{"formula": "ordered SnS₀.₂₅Te₀.₇₅", "sg": "R3m, no. 160", "xc": "r2SCAN", "remark": "without LO-TO splitting", "highest-frequency Γ mode without LO–TO splitting [1/cm]": 207}
{"formula": "YAsO₄ (yttrium arsenate)", "sg": "P2₁/c, no. 14", "xc": "PBEsol0", "computed energy band gap [eV]": 4.63}
{"formula": "Hf₆RuTeSe", "sg": "P6̄, no. 174", "xc": "LDA", "remark": "doubtful: it includes the strain energy of another functional's geometry", "formation energy [eV per atom]": -0.59}
{"formula": "PbZrO₃ (lead zirconate)", "sg": "P2₁/m, no. 11", "case": "-1.2% uniaxial strain along [010]", "xc": "r2SCAN", "remark": "doubtful", "m_e* [m0]": 0.61}
{"formula": "ScGaAl₂N₄", "sg": "C2/m, no. 12", "xc": "HSE06", "mass density [g/cm^3]": 5.008, "nearest-neighbor distance averaged over all atoms [angstrom]": 2.043, "a-axis length [angstrom]": 9.888, "b-axis length [angstrom]": 2.980, "lattice parameter c [angstrom]": 5.133, "interaxial angle β in the conventional cell [deg]": 99.87}
{"formula": "Hg₂SnSiP₄", "sg": "Aem2, no. 39", "xc": "r2SCAN", "V/N [Å³ per atom]": 23.4}
{"formula": "Ba₂IrScO₆", "sg": "I4/mmm, no. 139", "xc": "TM", "DOS within ~0.4 eV of E_F [states/eV per atom]": 0.354, "spin polarization P close to the Fermi level [%]": -49.73, "largest single-site spin moment (m_max) [μB]": 1.096}
{"formula": "In₃Al₂Sb₂As₃", "sg": "Imm2, no. 44", "xc": "r2SCAN", "m_e* [m0]": 0.04}
{"formula": "Gd₃SnS", "sg": "Pm3̄m, no. 221", "xc": "PBEsol", "DOS within ~0.2 eV of E_F [states/eV per atom]": 1.354, "spin polarization P close to the Fermi level [%]": -39.10, "largest single-site spin moment (m_max) [μB]": 6.745}
{"formula": "Na₂YBiTe₄", "sg": "P2/m, no. 10", "xc": "HSE06", "V/N [Å³ per atom]": 32.2}
{"formula": "PbGeTe₆", "sg": "P4/mmm, no. 123", "case": "+2.4% biaxial strain in the (110) plane", "xc": "HSE06", "computed energy band gap [eV]": 0.00}
{"formula": "Ir2CoPdSi2", "sg": "P3m1", "xc": "HSE06", "magnetic moment [μB per atom]": 0.34}